Computed values

When DyCu2Si2 [I4/mmm] is calculated with DFT-r2SCAN, the interband ε2 (3 eV) is 15 and the interband ε2 (5 eV) is 9.9.
We ran DFT-r2SCAN on the Hf-Pt compound Hf<sub>2</sub>Pt<sub>3</sub> [Cmcm] and found that its interband ε2 (3 eV) is 12 and its interband ε2 (5 eV) is 17.